DFT results

## TcAlGe (space group I4mm, No. 107)
r²SCAN results
distance to the next valence band: 0.77 eV